formula  symmetry  system  method  remark  result
L12 MnNi₃  Pm3̄m  Ni 2p XPS peak, reference: NiAl, in space group 221  DFT-r2SCAN  -  BE relative to EF 852.28 eV; binding energy shift ΔEB -0.52 eV; core-level shift excluding final-state screening -0.09 eV; BE shift due to core-hole screening -0.43 eV
Pt₂Si  I4/mmm  Pt 4f7/2 XPS peak  DFT-HSE06  -  BE relative to EF 71.26 eV
Zr2InN  P63/mmc  In 3d core level, reference: indium, in space group 139  DFT-r2SCAN  -  BE relative to EF 443.63 eV; binding energy shift ΔEB -0.27 eV; core-level shift excluding final-state screening -0.32 eV; BE shift due to core-hole screening 0.04 eV
graphite (C)  P63/mmc  C 1s core level  DFT-HSE06  The crystal has few states at the Fermi level, so the lifted electron may raise that level in the supercell, and the energy with it. In r2SCAN such crystals' lines lay up to 0.8 eV above those with the electron taken out  BE relative to EF 284.04 eV
ZrGe₂  Cmcm  Zr 3d5/2 XPS peak  DFT-HSE06  -  BE relative to EF 178.63 eV
NiPtSi₂  P2₁/m  Ni 2p XPS peak, reference: NiAl, in space group 221  DFT-r2SCAN  -  BE relative to EF 853.36 eV; binding energy shift ΔEB 0.56 eV; core-level shift excluding final-state screening 0.65 eV; BE shift due to core-hole screening -0.09 eV
Y₄Mg₃Ni₂  P2/m  Y 3d XPS peak, reference: yttrium, in space group 194  DFT-r2SCAN  -  BE relative to EF 155.89 eV; binding energy shift ΔEB 0.09 eV; core-level shift excluding final-state screening -0.06 eV; BE shift due to core-hole screening 0.15 eV
TbMo6Se8  R-3  Mo 3d5/2 core level  DFT-HSE06  -  BE relative to EF 226.22 eV
SrPtSb  P6̄m2  Sb 3d5/2 XPS peak  DFT-HSE06  -  BE relative to EF 524.53 eV
δ-WN  P6̄m2  N 1s XPS peak, reference: TiN, in space group 225  DFT-r2SCAN  -  BE relative to EF 399.07 eV; binding energy shift ΔEB 1.90 eV; core-level shift excluding final-state screening 2.06 eV; BE shift due to core-hole screening -0.17 eV
cubic perovskite SrNbO₃  Pm3̄m  Sr 3d5/2 XPS peak  DFT-HSE06  -  BE relative to EF 134.19 eV
Heusler Co₂FeGe  -  Co 2p XPS peak, reference: CoTe2, in space group 164  DFT-r2SCAN  -  BE relative to EF 778.78 eV; binding energy shift ΔEB 0.72 eV; core-level shift excluding final-state screening 0.81 eV; BE shift due to core-hole screening -0.09 eV